Simulation summary

alpha-TiPt, ε = +4.5% along [010], all other strain components zero; r2SCAN; mean density of states in a window of roughly ±0.2 eV centred on EF: 1.008 states/eV per atom; average vF: 2.872 10⁵ m/s; strain energy per atom: 32.08 meV/atom; uniaxial tensile stress (negative in compression): 13.58 GPa
TaMnIr6 (P4/mmm), spins parallel; MGGAC; calculated band gap Eg: 0.0 eV